Simulation summary

r²SCAN+rVV10 run on one Sr atom on a perfect, vacancy-free 1H-WS2 ML sheet (freestanding), relaxed adsorption geometry (remark: the spin state depends on the k-mesh) finished: Hirshfeld-partitioned spin magnetization on Sr = 0.68 Bohr magnetons, net spin magnetization = 2 Bohr magnetons
r²SCAN+rVV10 run on single Sr atom on unsupported graphene with a six-carbon hole (one ring) functionalized with H, one per rim atom on all 6 rim atoms, at the saddle point for penetration through the sheet (remark: the spin state depends on the k-mesh) finished: Hirshfeld-partitioned spin magnetization on Sr = 0.19 Bohr magnetons, net spin magnetization = 1.96 Bohr magnetons